First-principles data

crystal, space group, case, functional, result
Pt4Cu2InGa, I4/mmm, -, DFT-HSE06, density of states within about 0.4 eV of the Fermi energy 0.193 states/eV per atom
tetragonal Hf₅N₄ (hafnium nitride), I4/m, "(001) slab, 9.1-Å-thick slab", DFT-PBEsol, density of states within about 0.2 eV of the Fermi energy 0.417 states/eV per atom